First-principles data

When LiNbO3-type magnesium metastannate is calculated with HSE06 (remark: or more), the smallest HSE06 direct gap between the first and second conduction bands near the band edge is 3 eV.

We ran HSE06 on FGaH₂O₂ (P1̄, triclinic) (carriers: electrons) (remark: or more) and found that its smallest HSE06 direct gap between the first and second conduction bands near the band edge is 3 eV.